{"formula": "WIr2Cu intermetallic", "sg": "I4/mmm", "xc": "BLYP", "ΔH_f [eV/atom]": -0.19}
{"formula": "S2 Sc2 Se1", "sg": "Immm", "xc": "DFT (PBEsol)", "remark": "without LO-TO splitting", "maximum zone-center phonon frequency (no LO-TO splitting) [1/cm]": 327}
{"formula": "As2 Ga1 Sb1", "sg": "R-3m", "xc": "DFT (PBEsol)", "DOS near E_F (about ±0.2 eV) [states/eV per atom]": 0.329, "average v_F [10⁵ m/s]": 12.26, "G_H [GPa]": 41.55, "modulus of elasticity (Hill average) [GPa]": 105.8, "second-order elastic constant C11 [GPa]": 129.1, "second-order elastic constant C12 [GPa]": 45.66}
{"formula": "Pd3In2S2 (palladium indium sulfide)", "sg": "R-3m", "xc": "DFT (PBEsol)", "second-order elastic constant C33 [GPa]": 151.6, "second-order elastic constant C44 [GPa]": 28.82, "ν_VRH": 0.353, "speed of sound (longitudinal, polycrystalline) [km/s]": 3.921, "polycrystalline transverse sound velocity [km/s]": 1.868, "Debye characteristic temperature from elastic data [K]": 237.2}
{"formula": "SnMoGe2", "sg": "Pmc21", "case": "on the lattice of SnPbGe2", "xc": "DFT (r2SCAN)", "DOS near E_F (about ±0.2 eV) [states/eV per atom]": 0.265, "spin polarization near E_F [%]": 54.49, "largest local spin magnetic moment μ_spin [μB]": 1.821}
{"formula": "Rb2KTlI4 (rubidium potassium thallium iodide)", "sg": "P2/m", "case": "+2.4% uniaxial strain parallel to [100]", "xc": "PET-MAD-S 1.6 (machine-learned potential)", "elastic strain energy [meV per atom]": 0.932, "uniaxial stress σ (positive in tension) [GPa]": 0.270}
{"formula": "BaVN2 (barium vanadium nitride)", "sg": "P4/nmm", "xc": "DFT (r2SCAN)", "ΔH_f [eV/atom]": -1.12}
{"formula": "Se1 Sr2 Te1", "sg": "P4/mmm", "xc": "DFT (r2SCAN)", "computed minimum direct band gap [eV]": 2.320}
{"formula": "LaLiZn2Al", "sg": "Imm2", "xc": "AM05", "remark": "doubtful: it includes the strain energy of another functional's geometry", "ΔH_f [eV/atom]": -0.16}
{"formula": "VPdNi2Ge2 (vanadium palladium nickel germanide)", "sg": "P4mm", "xc": "hybrid DFT (HSE06)", "mean atomic volume [Å³/atom]": 13.2}
{"formula": "CaZnAl intermetallic", "sg": "P-62m", "xc": "DFT (PBEsol)", "frequency of the lowest Γ-point optical mode (negative values denote imaginary frequencies) [1/cm]": 96.07, "ρ_ph(300 K) in the ab plane [uOhm cm]": 21.58, "phonon-limited electrical resistivity ρ_c at 300 K [uOhm cm]": 17.09, "total EPC strength λ": 0.308, "conduction-electron mean free path at 300 K [nm]": 8.316}
{"formula": "YAuTe2", "sg": "R-3m", "xc": "DFT (r2SCAN)", "frequency of the lowest Γ-point optical mode (negative values denote imaginary frequencies) [1/cm]": 43.06, "κ_l,avg (300 K) [W/(m K)]": 1.777, "lattice thermal conductivity κ_⊥ (normal to c) at 300 K [W/(m K)]": 1.477, "phonon thermal conductivity along the c-axis at 300 K [W/(m K)]": 2.377, "mean phonon thermal conductivity κ_ph at 300 K, excluding phonon-isotope scattering [W/(m K)]": 1.782}
{"formula": "Br2 Cs2 I2 Mg1", "sg": "I4/mmm", "xc": "DFT-LDA", "one-third of the trace of the high-frequency dielectric tensor": 3.332, "polarization-averaged long-wavelength refractive index": 1.825, "optical birefringence (extraordinary minus ordinary)": 0.003}
{"formula": "M'-YTaO4", "sg": "P2/c", "case": "+4.5% shear strain between [010] and [100]", "xc": "DFT (PBEsol)", "elastic strain energy [meV per atom]": 5.562, "shear component of the stress tensor [GPa]": 3.260}
{"formula": "Pb2CdSnS4 (lead cadmium tin sulfide)", "sg": "Pmm2", "xc": "HISS", "computed electronic band gap [eV]": 0.27}
{"formula": "Sc3SeS", "sg": "P2/m", "case": "on the lattice of In3SeS", "xc": "DFT (PBEsol)", "frequency of the lowest Γ-point optical mode (negative values denote imaginary frequencies) [1/cm]": 76.56}
{"formula": "Lu2ZnC", "sg": "P63/mmc", "xc": "r²SCAN+SOC", "remark": "doubtful: it includes the strain energy of another functional's geometry", "ΔH_f [eV/atom]": -0.39}
{"formula": "K2MgGeSe4", "sg": "I-42m", "xc": "DFT (PBEsol)", "electron effective mass m* [m0]": 0.50}
{"formula": "Hf4RhCd intermetallic", "sg": "P4/mmm", "case": "with the lattice vectors of Hf4RhIn", "xc": "hybrid DFT (HSE06)", "DOS near E_F (about ±0.2 eV) [states/eV per atom]": 0.481}
{"formula": "LaNi2Ge2 (lanthanum nickel germanide)", "sg": "I4/mmm", "xc": "DFT (PBEsol)", "c-axis resistivity scaling figure of merit (ρ_0λ) [10⁻¹⁶ Ω m²]": 9.667}
{"formula": "Co2HfSi2 (cobalt hafnium silicide)", "sg": "I4/mmm", "case": "(110) biaxial strain, ε = +2%", "xc": "HISS", "computed electronic band gap [eV]": 0.00}
{"formula": "SrIrGe3 (strontium iridium germanide)", "sg": "Fmm2", "xc": "hybrid DFT (HSE06)", "computed electronic band gap [eV]": 0.00}
{"formula": "Bi2 Ga4 Ge1 Se1", "sg": "I-42m", "xc": "DFT (r2SCAN)", "frequency of the lowest Γ-point optical mode (negative values denote imaginary frequencies) [1/cm]": 46.86}
{"formula": "Cl2 F2 In1 K1", "sg": "P4/mmm", "xc": "TM", "ΔH_f [eV/atom]": -2.15}